Sn₂Ir₃Mg₂ (space group R3̄m) | r2SCAN meta-GGA | total DOS at the Fermi energy calculated with SOC 0.50 per eV per atom
Nb₂TaTi (space group P4/mmm) | r2SCAN meta-GGA | total DOS at the Fermi energy calculated with SOC 1.62 per eV per atom | cohesive energy including spin-orbit coupling 6.17 eV per atom
PtRhCr₂ (space group Pmm2) | r2SCAN meta-GGA | total DOS at the Fermi energy calculated with SOC 0.73 per eV per atom | cohesive energy including spin-orbit coupling 4.62 eV per atom
Ni14IrSn (space group Amm2) | r2SCAN meta-GGA | total DOS at the Fermi energy calculated with SOC 1.12 per eV per atom
GaIn₂Au (space group R3m) | r2SCAN meta-GGA | total DOS at the Fermi energy calculated with SOC 0.34 per eV per atom
Mg₈LaSb₆ (space group R3̄) | r2SCAN+rVV10 | total DOS at the Fermi energy calculated with SOC 0.19 per eV per atom
Ta₄FeSe₈ (space group P6₃/mmc) | r2SCAN meta-GGA | total DOS at the Fermi energy calculated with SOC 0.35 per eV per atom
Sc4CoPt3 (space group I4/mmm) | r2SCAN meta-GGA | total DOS at the Fermi energy calculated with SOC 0.52 per eV per atom | cohesive energy including spin-orbit coupling 5.58 eV per atom
Au2PuCl6 (space group C2/c) | r2SCAN+rVV10 | total DOS at the Fermi energy calculated with SOC 0.50 per eV per atom
PtIrRh₂La₈ (space group P2/m) | r2SCAN meta-GGA | total DOS at the Fermi energy calculated with SOC 0.92 per eV per atom | cohesive energy including spin-orbit coupling 5.06 eV per atom
ZnMg₆Sb (space group Amm2) | r2SCAN meta-GGA | total DOS at the Fermi energy calculated with SOC 0.30 per eV per atom
ScAuSrSe₃ (space group C2/m) | r2SCAN meta-GGA | total DOS at the Fermi energy calculated with SOC 0.002 per eV per atom
TaFeRhZn (space group F-43m) | r2SCAN meta-GGA | total DOS at the Fermi energy calculated with SOC 0.59 per eV per atom | cohesive energy including spin-orbit coupling 4.99 eV per atom
RhPbBa₃O₆ (space group R3̄c) | r2SCAN meta-GGA | total DOS at the Fermi energy calculated with SOC 0.32 per eV per atom
Sc5ZrIr6 (space group Immm) | r2SCAN meta-GGA | total DOS at the Fermi energy calculated with SOC 0.55 per eV per atom | cohesive energy including spin-orbit coupling 6.39 eV per atom
HoIrGe (space group Pnma) | r2SCAN meta-GGA | total DOS at the Fermi energy calculated with SOC 0.31 per eV per atom